Calculated properties

Task: estimate the non-spin-polarized r²SCAN+rVV10//rev-vdW-DF2 in VASP result for the elementary step cyclo[CH(O)CH2CH2CHCHCH2CH2CH]* → cyclo[CCH(O)CH2CH2CHCHCH2CH2]* + H* on the Rh(100) surface (remark: the same calculation in rev-vdW-DF2 missed its lab check; these minima needn't be the lowest).
Answer: forward barrier height from the neighbouring reactant-side minimum to the transition state 0.069 eV and barrier of the reverse reaction from the nearest minimum on the product side of the transition state 0.767 eV

Task: estimate the non-spin-polarized r²SCAN+rVV10//rev-vdW-DF2 in VASP result for SiClF2* decomposition to SiF2* + Cl* on Mo5Si3(110) (remark: the same calculation in rev-vdW-DF2 missed its lab check; these minima needn't be the lowest).
Answer: forward barrier height from the neighbouring reactant-side minimum to the transition state 0.391 eV and barrier of the reverse reaction from the nearest minimum on the product side of the transition state 0.341 eV

Task: estimate the non-spin-polarized r²SCAN+rVV10//rev-vdW-DF2 result for the reaction Ti(CH3)2(Cp)* → Ti(CH3)(Cp)* + CH3* on C54-TiSi2(131) (remark: the same calculation in rev-vdW-DF2 missed its lab check; these minima needn't be the lowest).
Answer: forward barrier height from the neighbouring reactant-side minimum to the transition state 0.038 eV and barrier of the reverse reaction from the nearest minimum on the product side of the transition state 0.178 eV